Simulation summary

## tetragonal SnPb4S2Te3 (I4mm), +1.6% equibiaxial strain in (001)
DFT-r2SCAN results
cell volume per atom: 33 Å³ per atom

## InGa5BAs7 (R3m)
PET-OMAD-S (machine-learned potential) results
cell volume per atom: 22 Å³ per atom